Calculated properties

Pd₂Ni₂Hf₃As₄ [Pm, no. 6] / DFT (r2SCAN) / orbital-resolved DOS at EF for Hf 5d (eV⁻¹ per Hf atom): 0.11 / orbital-resolved DOS at EF for Ni 3d (eV⁻¹ per Ni atom): 0.11 / orbital-resolved DOS at EF for Pd 4d (eV⁻¹ per Pd atom): 0.049 / orbital-resolved DOS at EF for As 4s (eV⁻¹ per As atom): 0.003 / orbital-resolved DOS at EF for As 4p (eV⁻¹ per As atom): 0.051
CuNi₂Co [R3̄m, no. 166] / DFT (r2SCAN) / orbital-resolved DOS at EF for Co 3d (eV⁻¹ per Co atom): 0.99 / orbital-resolved DOS at EF for Ni 3d (eV⁻¹ per Ni atom): 0.85 / orbital-resolved DOS at EF for Cu 3d (eV⁻¹ per Cu atom): 0.13
Al₄Fe₅Ti [P4/mmm, no. 123] / DFT (r2SCAN) / orbital-resolved DOS at EF for Ti 3d (eV⁻¹ per Ti atom): 0.13 / orbital-resolved DOS at EF for Fe 3d (eV⁻¹ per Fe atom): 0.77 / orbital-resolved DOS at EF for Al 3p (eV⁻¹ per Al atom): 0.12
CuPt₂NiSc₂ [Ibam, no. 72] / DFT (r2SCAN) / orbital-resolved DOS at EF for Sc 3d (eV⁻¹ per Sc atom): 0.42 / orbital-resolved DOS at EF for Ni 3d (eV⁻¹ per Ni atom): 0.56 / orbital-resolved DOS at EF for Pt 5d (eV⁻¹ per Pt atom): 0.10 / orbital-resolved DOS at EF for Cu 3d (eV⁻¹ per Cu atom): 0.049
AuV₂TiN [P4/mmm, no. 123] / DFT (r2SCAN) / orbital-resolved DOS at EF for Ti 3d (eV⁻¹ per Ti atom): 0.54 / orbital-resolved DOS at EF for V 3d (eV⁻¹ per V atom): 0.52 / orbital-resolved DOS at EF for Au 5d (eV⁻¹ per Au atom): 0.094 / orbital-resolved DOS at EF for N 2p (eV⁻¹ per N atom): 0.044
CuGdGe [P6₃/mmc, no. 194] / DFT (r2SCAN) / orbital-resolved DOS at EF for Gd 5d (eV⁻¹ per Gd atom): 0.40 / orbital-resolved DOS at EF for Gd 4f (eV⁻¹ per Gd atom): 0.017 / orbital-resolved DOS at EF for Cu 3d (eV⁻¹ per Cu atom): 0.057 / orbital-resolved DOS at EF for Ge 4s (eV⁻¹ per Ge atom): 0.004 / orbital-resolved DOS at EF for Ge 4p (eV⁻¹ per Ge atom): 0.13
IrFeLaGe₂ [I4̄m2, no. 119] / DFT (r2SCAN) / orbital-resolved DOS at EF for La 5d (eV⁻¹ per La atom): 0.32 / orbital-resolved DOS at EF for La 4f (eV⁻¹ per La atom): 0.060 / orbital-resolved DOS at EF for Fe 3d (eV⁻¹ per Fe atom): 0.87 / orbital-resolved DOS at EF for Ir 5d (eV⁻¹ per Ir atom): 0.46 / orbital-resolved DOS at EF for Ge 4s (eV⁻¹ per Ge atom): 0.018 / orbital-resolved DOS at EF for Ge 4p (eV⁻¹ per Ge atom): 0.14
Hf₂YB₆ [P6/mmm, no. 191] / DFT (r2SCAN) / orbital-resolved DOS at EF for Y 4d (eV⁻¹ per Y atom): 0.31 / orbital-resolved DOS at EF for Hf 5d (eV⁻¹ per Hf atom): 0.33 / orbital-resolved DOS at EF for B 2p (eV⁻¹ per B atom): 0.063
Ag₅PTe₂S₄ [Amm2, no. 38] / DFT (r2SCAN) / orbital-resolved DOS at EF for Ag 4d (eV⁻¹ per Ag atom): 0.020 / orbital-resolved DOS at EF for P 3p (eV⁻¹ per P atom): 0.002 / orbital-resolved DOS at EF for Te 5s (eV⁻¹ per Te atom): 0.003 / orbital-resolved DOS at EF for Te 5p (eV⁻¹ per Te atom): 0.17 / orbital-resolved DOS at EF for S 3p (eV⁻¹ per S atom): 0.017
Ca2Tl2N [P-3m1] / DFT (r2SCAN) / orbital-resolved DOS at EF for Ca 3d (eV⁻¹ per Ca atom): 0.098 / orbital-resolved DOS at EF for Tl 6s (eV⁻¹ per Tl atom): 0.077 / orbital-resolved DOS at EF for Tl 6p (eV⁻¹ per Tl atom): 0.50 / orbital-resolved DOS at EF for N 2p (eV⁻¹ per N atom): 0.066
Pt₃SrBa₅ [P2/m, no. 10] / DFT (r2SCAN) / orbital-resolved DOS at EF for Ba 5d (eV⁻¹ per Ba atom): 0.31 / orbital-resolved DOS at EF for Sr 4d (eV⁻¹ per Sr atom): 0.28 / orbital-resolved DOS at EF for Pt 5d (eV⁻¹ per Pt atom): 0.033
ZrAu5Zn4 [P4/mmm] / DFT (r2SCAN) / orbital-resolved DOS at EF for Zr 4d (eV⁻¹ per Zr atom): 0.85 / orbital-resolved DOS at EF for Au 5d (eV⁻¹ per Au atom): 0.068 / orbital-resolved DOS at EF for Zn 3d (eV⁻¹ per Zn atom): 0.005
Mn₈La₇BaO₂₄ [Pm3̄m, no. 221] / r2SCAN+U / orbital-resolved DOS at EF for Ba 5d (eV⁻¹ per Ba atom): 0.002 / orbital-resolved DOS at EF for La 5d (eV⁻¹ per La atom): 0.002 / orbital-resolved DOS at EF for La 4f (eV⁻¹ per La atom): 0.002 / orbital-resolved DOS at EF for Mn 3d (eV⁻¹ per Mn atom): 0.20 / orbital-resolved DOS at EF for O 2p (eV⁻¹ per O atom): 0.049
TaHfSb [I4/mmm, no. 139] / DFT (r2SCAN) / orbital-resolved DOS at EF for Hf 5d (eV⁻¹ per Hf atom): 0.58 / orbital-resolved DOS at EF for Ta 5d (eV⁻¹ per Ta atom): 0.45 / orbital-resolved DOS at EF for Sb 5s (eV⁻¹ per Sb atom): 0.010 / orbital-resolved DOS at EF for Sb 5p (eV⁻¹ per Sb atom): 0.076
Rh₂K₃O₆ [R3̄, no. 148] / DFT (r2SCAN) / orbital-resolved DOS at EF for Rh 4d (eV⁻¹ per Rh atom): 0.29 / orbital-resolved DOS at EF for O 2p (eV⁻¹ per O atom): 0.087
Al₂Fe₄Mn₂C [P4/mmm, no. 123] / DFT (r2SCAN) / orbital-resolved DOS at EF for Mn 3d (eV⁻¹ per Mn atom): 1.00 / orbital-resolved DOS at EF for Fe 3d (eV⁻¹ per Fe atom): 0.67 / orbital-resolved DOS at EF for Al 3p (eV⁻¹ per Al atom): 0.21 / orbital-resolved DOS at EF for C 2p (eV⁻¹ per C atom): 0.32